First-principles data

According to r2SCAN+rVV10, Ag$_{3}$Sc$_{3}$Te$_{8}$Zr in R-3m, rhombohedral has a minimum scandium–tellurium bond distance d$_{min}$ of 2.93 Å, a minimum zirconium–tellurium bond distance d$_{min}$ of 2.94 Å and a minimum silver–tellurium bond distance d$_{min}$ of 3.00 Å. According to r2SCAN+U, Mn$_{2}$Na$_{3}$O$_{6}$ in C2, monoclinic has a minimum manganese–oxygen bond distance d$_{min}$ of 1.90 Å and a minimum sodium–oxygen bond distance d$_{min}$ of 2.19 Å.